Task: estimate the DFT-r2SCAN result for TaAl3 (I4/mmm) (D022 structure, in tension along [001], other stresses relaxed).
Answer: bond distance r_Ta–Al (bond with the largest elongation, ε_tensile = 12.5%) 3.049 Å and bond distance r_Ta–Al (bond with the largest elongation, ε_tensile = 15%) 3.089 Å